ZnC4N6 (Pnma, #62), neutral missing N atom, 4c site (0.16, 0.25, 0.8), under N-rich conditions
functional: r2SCAN+rVV10
formation enthalpy: 1.9 eV

Sr2NiMoO6 (I4/m, #87), neutral missing Sr atom, Sr-rich conditions
functional: r2SCAN+U
formation enthalpy: 8.9 eV